DFT results

At the GGA-PBEsol level, ZrMoCr2C2 in P4mm shows a bulk modulus K of 261 GPa.
At the PET-MAD-S 1.6 (machine-learned potential) level, Ag<sub>4</sub>Al<sub>4</sub>Cd<sub>3</sub>InSc<sub>4</sub> in No. 71 shows a bulk modulus K of 74 GPa.
At the MACE-MPA-0 (machine-learned potential) level, GaSc<sub>5</sub>Te<sub>4</sub> in No. 87 shows a bulk modulus K of 60 GPa.
According to GGA-PBEsol, GeHf<sub>2</sub>NiSi in No. 12 has a bulk modulus K of 169 GPa.